SnCu<sub>2</sub>Mg<sub>2</sub>Sb in P-4m2; r2SCAN (remark: doubtful: it includes the strain energy of another functional's geometry); ΔH<sub>mix</sub> relative to MgCuSn (F-43m) and MgCuSb (F-43m) -4.499 meV/atom